First-principles data

Q: What does transition-state theory on HSE06-D3(BJ)//r2SCAN+rVV10 give for the reaction O-H* + MoCl5 → O-MoCl4* + HCl at a full inhibitor layer of bis(dimethylamino)dimethylsilane (bound by SiMe2(NMe2)2 + H* → SiC4H12N* + C2H7N; 2.1 per nm²), less one molecule per cell, on amorphous SiO2 with 4.1 OH per nm² (1.45 nm² cell, gas at 10 Pa) (remark: not checked against measurements; one patch of a glass that a learned potential made; the reference layer relaxed to a lower form; the slab has a lower form; with estimated vibrations)?
A: The activation energy for reaction out of the adsorbed state from the Arrhenius equation at 400 °C is 0.89 eV, the log10 of the surface reaction rate constant relative to the adsorbed state, k in s⁻¹, T = 400 °C is 6.6, the log10 of the back-reaction rate constant in s⁻¹ at 400 °C is 7.2, the kB T² d ln k_des/dT for the gaseous product at 400 °C is 0.23 eV, the log10 of the first-order rate constant for desorption of the gaseous product in s⁻¹ at 400 °C is 12.6 and the log10 of the reaction probability per impingement at T = 400 °C is -5.1.

Q: What does transition-state theory on optB88-vdW//r2SCAN+rVV10 give for the reaction HfCl4 → HfCl3* + Cl* on 1 ML H(fcc)/Ru(0001) (1.01 nm² surface unit cell, gas-phase pressure of 10 Pa) (remark: r2SCAN+rVV10 missed its lab check on sticking probabilities; another reaction may be faster)?
A: The activation energy for reaction out of the adsorbed state from the Arrhenius equation at 250 °C is 1.14 eV, the log10 of the surface reaction rate constant relative to the adsorbed state, k in s⁻¹, T = 250 °C is 0.8, the log10 of the back-reaction rate constant in s⁻¹ at 250 °C is 6.6 and the log10 of the one-way (forward) rate per site in s⁻¹ at 250 °C, with no reverse reaction is -7.0.

Task: estimate the transition-state theory on ωB97M-V//r2SCAN+rVV10 result for the reaction [C6H4N3]* + Hf(NMe2)4 → NMe2* + [C6H4N3]Hf(NMe2)3 (Hf(NMe2)4 = tetrakis(dimethylamido)hafnium) at a full inhibitor layer of benzotriazole (bound by benzotriazole + NH2* → C6H4N3* + NH3; 3.4 per nm²) on amorphous Si3N4 with 4.3 NH2 and 4.3 NH per nm² (1.16 nm² cell, gas at 10 Pa) (remark: not checked against measurements; from a constrained structure, not a true saddle; its edge-sharing tetrahedra may be unusually reactive; one patch of a glass that a learned potential made; the slab has a lower form; with estimated vibrations).
Answer: activation energy for reaction out of the adsorbed state from the Arrhenius equation at 250 °C 2.96 eV, log10 of the surface reaction rate constant relative to the adsorbed state, k in s⁻¹, T = 250 °C -20.0 and log10 of the reaction probability per impingement at T = 250 °C -32.0

Q: What does transition-state theory on r2SCAN+rVV10 give for the reaction [C6H6N]* + HfCp2Me2 → Me* + [C6H6N]Hf(C5H5)2Me (HfCp2Me2 = bis(cyclopentadienyl)dimethylhafnium) at a full inhibitor layer of aniline (bound by aniline + OH* → C6H6N* + H2O; 4.2 per nm²) on amorphous HfO2 with 6.7 OH per nm² (1.19 nm² cell, gas at 10 Pa) (remark: not checked against measurements; one patch of a glass that a learned potential made; with estimated vibrations)?
A: The activation energy for reaction out of the adsorbed state from the Arrhenius equation at 250 °C is 2.36 eV, the log10 of the pre-exponential factor for the reaction from the adsorbed state in s⁻¹ at 250 °C is 11.3, the log10 of the surface reaction rate constant relative to the adsorbed state, k in s⁻¹, T = 250 °C is -11.5, the log10 of the back-reaction rate constant in s⁻¹ at 250 °C is -9.0, the kB T² d ln k_des/dT for the gaseous product at 250 °C is 0.91 eV and the log10 of the frequency factor for desorption of the gaseous product in s⁻¹ at 250 °C is 19.7.

Q: What does transition-state theory on optB88-vdW//r2SCAN+rVV10 give for the reaction [C2H3O2]* + AlMe2(OiPr) → Me* + [C2H3O2]AlMe(OiPr)* (AlMe2(OiPr) = isopropoxodimethylaluminium) at a full inhibitor layer of acetic acid (bound by AcOH → C2H3O2* + ½ H2; 7.4 per nm²) on bare W(110) (1.48 nm² cell, gas at 10 Pa) (remark: not checked against measurements; a higher saddle may lie on the way; from a constrained structure, not a true saddle; with estimated vibrations)?
A: The activation energy for reaction out of the adsorbed state from the Arrhenius equation at 250 °C is 2.09 eV, the log10 of the surface reaction rate constant relative to the adsorbed state, k in s⁻¹, T = 250 °C is -7.0, the log10 of the back-reaction rate constant in s⁻¹ at 250 °C is 10.9 and the log10 of the one-way (forward) rate per site in s⁻¹ at 250 °C, with no reverse reaction is -8.2.

Task: estimate the transition-state theory on HSE06-D3(BJ)//r2SCAN+rVV10 result for the reaction C4H9S* + H2O → BuSH + OH* at a full inhibitor layer of butanethiol (bound by BuSH + OH* → C4H9S* + H2O; 3.0 per nm²) on hydroxylated monoclinic ZrO2(-111) facet bearing 4.5 bridging OH groups per square nanometer (1.33 nm² surface unit cell, gas-phase pressure of 10 Pa) (remark: r2SCAN+rVV10 missed its lab check on layers' densities and losses).
Answer: activation energy for reaction out of the adsorbed state from the Arrhenius equation at 250 °C 0.66 eV, log10 of the surface reaction rate constant relative to the adsorbed state, k in s⁻¹, T = 250 °C 6.0, log10 of the back-reaction rate constant in s⁻¹ at 250 °C 11.2, kB T² d ln k_des/dT for the gaseous product at 250 °C 1.05 eV, log10 of the first-order rate constant for desorption of the gaseous product in s⁻¹ at 250 °C 7.6 and log10 of the reaction probability per impingement at T = 250 °C -6.5

Task: estimate the transition-state theory on rev-vdW-DF2//r2SCAN+rVV10 result for the reaction O-[C3H9Si]* + MoO2Cl2 → O-MoOCl2(O[C3H9Si])* at a full inhibitor layer of (dimethylamino)trimethylsilane (bound by SiMe3(NMe2) + H* → SiC3H9* + C2H7N; 3.9 per nm²) on amorphous Ta2O5 with 4.7 OH per nm² (1.27 nm² cell, gas at 10 Pa) (remark: not checked against measurements; one patch of a glass that a learned potential made; the slab has a lower form; with estimated vibrations).
Answer: activation energy for reaction out of the adsorbed state from the Arrhenius equation at 400 °C 2.36 eV, log10 of the surface reaction rate constant relative to the adsorbed state, k in s⁻¹, T = 400 °C -6.9, log10 of the back-reaction rate constant in s⁻¹ at 400 °C 1.6 and log10 of the one-way (forward) rate per site in s⁻¹ at 400 °C, with no reverse reaction -17.6

Task: estimate the transition-state theory on r2SCAN+rVV10 result for the reaction MoCl5 → MoCl4* + Cl* at a full inhibitor layer of 1-hexyne (bound by BuCCH → C6H9* + ½ H2; 5.6 per nm²), less one molecule per cell, on bare (100) face of TiN (1.78 nm² surface unit cell, gas-phase pressure of 10 Pa) (remark: not checked against measurements; from a constrained structure, not a true saddle; the adsorbed precursor is ionized, so this holds only at about one per cell; the inhibitors move aside, over an unknown barrier; the top may be a constrained point on the way into the layer; with estimated vibrations).
Answer: activation energy for reaction out of the adsorbed state from the Arrhenius equation at 400 °C 0.41 eV, log10 of the pre-exponential factor for the reaction from the adsorbed state in s⁻¹ at 400 °C 12.2 and log10 of the surface reaction rate constant relative to the adsorbed state, k in s⁻¹, T = 400 °C 9.1

Q: What does transition-state theory on ωB97M-V//r2SCAN+rVV10 give for the reaction Hf(NEtMe)4 → Hf(NEtMe)3* + NEtMe* (Hf(NEtMe)4 = tetrakis(ethylmethylamido)hafnium) on clean a-Al2O3 surface (1.11 nm² surface unit cell, gas-phase pressure of 10 Pa) (remark: r2SCAN+rVV10 missed its lab check on sticking probabilities; an unconfirmed saddle; crowded by its periodic images; includes a rearrangement of the surface; one patch of a glass that a learned potential made; with estimated vibrations)?
A: The activation energy for reaction out of the adsorbed state from the Arrhenius equation at 250 °C is 1.33 eV, the log10 of the surface reaction rate constant relative to the adsorbed state, k in s⁻¹, T = 250 °C is 1.5 and the log10 of the one-way (forward) rate per site in s⁻¹ at 250 °C, with no reverse reaction is 1.5.

Task: estimate the transition-state theory on rev-vdW-DF2//r2SCAN+rVV10 result for the reaction C6H9* + H2 → hexyne + H* at a full inhibitor layer of 3-hexyne (bound by hexyne → C6H9* + ½ H2; 3.3 per nm²) on clean Mo(110) (1.54 nm² surface unit cell, gas-phase pressure of 10 Pa) (remark: r2SCAN+rVV10 missed its lab check on layers' densities and losses; a lower path may exist; the reference surface relaxed to a lower form; the saddle covers only part of the step; the saddle may be that of another motion; the top comes before the co-reactant splits).
Answer: activation energy for reaction out of the adsorbed state from the Arrhenius equation at 250 °C 0.61 eV, log10 of the surface reaction rate constant relative to the adsorbed state, k in s⁻¹, T = 250 °C 7.6, log10 of the back-reaction rate constant in s⁻¹ at 250 °C 0.9 and log10 of the reaction probability per impingement at T = 250 °C -13.3

Q: What does transition-state theory on r2SCAN+rVV10 give for the reaction SiH3Cl → SiH3* + Cl* on clean Ge(100)-p(2×2) with buckled dimers (1.28 nm² surface unit cell, gas-phase pressure of 10 Pa) (remark: this method missed its lab check on sticking probabilities; a lower path may exist)?
A: The activation energy for reaction out of the adsorbed state from the Arrhenius equation at 250 °C is 0.25 eV, the log10 of the pre-exponential factor for the reaction from the adsorbed state in s⁻¹ at 250 °C is 11.4, the log10 of the surface reaction rate constant relative to the adsorbed state, k in s⁻¹, T = 250 °C is 9.0, the log10 of the back-reaction rate constant in s⁻¹ at 250 °C is 0.2 and the log10 of the one-way (forward) rate per site in s⁻¹ at 250 °C, with no reverse reaction is 1.6.

Task: estimate the transition-state theory on optB88-vdW//r2SCAN+rVV10 result for the reaction [C6H6N]* + HfCpCl3 → Cl* + [C6H6N]Hf(C5H5)Cl2 (HfCpCl3 = trichloro(cyclopentadienyl)hafnium) at a full inhibitor layer of aniline (bound by aniline → C6H6N* + ½ H2; 5.4 per nm²) on bare Cu(111) (1.48 nm² cell, gas at 10 Pa) (remark: not checked against measurements; a surface atom is drawn up, over an unknown barrier; an inhibitor lifts off the surface, over an unknown barrier; from a constrained structure, not a true saddle; includes a rearrangement of the surface; the top may be a constrained point on the way into the layer; the true top may be higher; with estimated vibrations).
Answer: activation energy for reaction out of the adsorbed state from the Arrhenius equation at 250 °C 1.34 eV, log10 of the surface reaction rate constant relative to the adsorbed state, k in s⁻¹, T = 250 °C -0.2 and log10 of the reaction probability per impingement at T = 250 °C -13.7